First-principles data

* orthorhombic TiSi2 (titanium silicide) (Cmcm), shear displacement by [100] across the (001) plane, between atomic planes 1.78 Å apart, axes a < c < b: RPBE on r2SCAN geometries (remark: not checked against measurements) unstable stacking-fault energy, relaxed only along the normal 1703 mJ/m²